{"formula": "amorphous 52.3Al2O3-34.6La2O3-13.1ZrO2 (mol%)", "xc": "r²SCAN", "remark": "a learned potential made the glass", "static dielectric constant": 16.5}
{"formula": "amorphous 42.6In2O3-33.8SiO2-19.1SnO2-4.4Ga2O3 (mol%)", "xc": "r²SCAN", "remark": "a learned potential made the glass", "static dielectric constant": 12.8}
{"formula": "amorphous Hf70Si30 oxide", "xc": "r²SCAN", "remark": "a learned potential made the glass", "static dielectric constant": 13.7}
{"formula": "a-Ga25Ge25Se50", "xc": "r²SCAN", "remark": "a learned potential made the glass", "static dielectric constant": 15.0}
{"formula": "amorphous Si78Zr22 oxynitride with 28% N", "xc": "r²SCAN", "remark": "a learned potential made the glass", "static dielectric constant": 8.29}
{"formula": "amorphous Si66B34 oxynitride with 39% N", "xc": "r²SCAN", "remark": "a learned potential made the glass", "static dielectric constant": 4.92}
{"formula": "amorphous 49.3In2O3-35.8SnO2-14.9GeO2 (mol%)", "xc": "r²SCAN", "remark": "a learned potential made the glass", "static dielectric constant": 15.7}
{"formula": "a-Si0.73Al0.27O0.509N0.904", "xc": "r²SCAN", "remark": "a learned potential made the glass", "static dielectric constant": 7.98}
{"formula": "amorphous 86SiO2-14ZrO2 (mol%)", "xc": "r²SCAN", "remark": "a learned potential made the glass", "static dielectric constant": 4.84}
{"formula": "amorphous Nb60Ta21Ti19 oxide", "xc": "r²SCAN", "remark": "a learned potential made the glass", "static dielectric constant": 21.8}
{"formula": "amorphous 28.2Ga2O3-44.9ZnO-26.9GeO2 (mol%)", "xc": "r²SCAN", "remark": "a learned potential made the glass", "static dielectric constant": 11.9}
{"formula": "amorphous Ti85Hf15 oxide", "xc": "r²SCAN", "remark": "a learned potential made the glass", "static dielectric constant": 29.2}
{"formula": "amorphous 85.1HfO2-12.3ZrO2-2.6La2O3 (mol%)", "xc": "r²SCAN", "remark": "a learned potential made the glass", "static dielectric constant": 21.0}
{"formula": "amorphous Ge35Se48Te17", "xc": "r²SCAN", "remark": "a learned potential made the glass", "static dielectric constant": 13.2}
{"formula": "amorphous 50.5TiO2-22.6BaO-19.4ZrO2-7.5Nb2O5 (mol%)", "xc": "r²SCAN", "remark": "a learned potential made the glass", "static dielectric constant": 21.5}
{"formula": "amorphous 67.1ZrO2-17.3HfO2-8.1Sc2O3-7.5Ta2O5 (mol%)", "xc": "r²SCAN", "remark": "a learned potential made the glass", "static dielectric constant": 23.1}
{"formula": "a-Ge24Se50Te26", "xc": "r²SCAN", "remark": "a learned potential made the glass", "static dielectric constant": 11.4}
{"formula": "amorphous 57.8SiO2-20.5Al2O3-21.7CaO (mol%)", "xc": "r²SCAN", "remark": "a learned potential made the glass", "static dielectric constant": 6.54}
{"formula": "amorphous Si83Sr17 oxynitride with 83% N", "xc": "r²SCAN", "remark": "a learned potential made the glass", "static dielectric constant": 9.46}
{"formula": "amorphous 67.4SiO2-22.1CaO-10.5La2O3 (mol%)", "xc": "r²SCAN", "remark": "a learned potential made the glass", "static dielectric constant": 8.91}
{"formula": "amorphous 41.8In2O3-58.2ZnO (mol%)", "xc": "r²SCAN", "remark": "a learned potential made the glass", "static dielectric constant": 14.7}
{"formula": "amorphous Al75P25 oxide", "xc": "r²SCAN", "remark": "a learned potential made the glass", "static dielectric constant": 6.87}
{"formula": "a-Al0.5Mg0.25Zr0.16Si0.09O1.186N0.209", "xc": "r²SCAN", "remark": "a learned potential made the glass", "static dielectric constant": 11.2}
{"formula": "a-Ge50Sb6Se44", "xc": "r²SCAN", "remark": "a learned potential made the glass", "static dielectric constant": 22.2}
{"formula": "a-HfO1.195N0.537", "xc": "r²SCAN", "remark": "a learned potential made the glass", "static dielectric constant": 22.4}
{"formula": "a-La0.79Y0.21O0.782N0.479", "xc": "r²SCAN", "remark": "a learned potential made the glass", "static dielectric constant": 25.4}
{"formula": "a-SiO2", "xc": "r²SCAN", "remark": "a learned potential made the glass", "static dielectric constant": 3.70}
{"formula": "amorphous 93HfO2-7GeO2 (mol%)", "xc": "r²SCAN", "remark": "a learned potential made the glass", "static dielectric constant": 17.8}
{"formula": "amorphous 28.6Al2O3-49.6HfO2-21.8La2O3 (mol%)", "xc": "r²SCAN", "remark": "a learned potential made the glass", "static dielectric constant": 17.3}
{"formula": "amorphous Al50Y50 oxide", "xc": "r²SCAN", "remark": "a learned potential made the glass", "static dielectric constant": 13.6}
{"formula": "amorphous Al34Hf26Ti26Sc14 oxide", "xc": "r²SCAN", "remark": "a learned potential made the glass", "static dielectric constant": 17.5}
{"formula": "amorphous Si81B19 oxynitride with 37% N", "xc": "r²SCAN", "remark": "a learned potential made the glass", "static dielectric constant": 5.10}